DFT results

## Cl6PRb [R-3m, #166]
r²SCAN+rVV10 results
density ρ: 2.53 g cm⁻³
E_compound − E_competing phases: 40 meV per atom
crystal binding energy relative to isolated atoms: 2.69 eV/atom

## B6As (boron subarsenide) [R-3m, #166]
diffusion Monte Carlo on cohesion (with LDA's fixed nodes) results
DMC cohesive energy: 5.83 eV/atom